First-principles data

DFT-PBEsol run on PdSeS (P21/c), (001) surface, 5.6 Å film finished: work function φ = 5.03 eV